DFT results

Y2PSe (I4_1/amd)
functional: r2SCAN
net magnetic moment μ: 0.00 μB/atom